Q: What does GGA-PBE give for Fe3CoNi2(110) [Pmmm] (4.1 Å film)?
A: The mean distance to the nearest neighbour is 2.373 Å, the distance between the film's outermost nuclei is 2.330 Å and the shortest distance between two atoms is 2.353 Å.

Task: estimate the GGA-PBE result for TaSiC2(11-20) [P3m1] (8.0 Å film).
Answer: mean distance to the nearest neighbour 1.916 Å, distance between the film's outermost nuclei 6.682 Å and shortest distance between two atoms 1.812 Å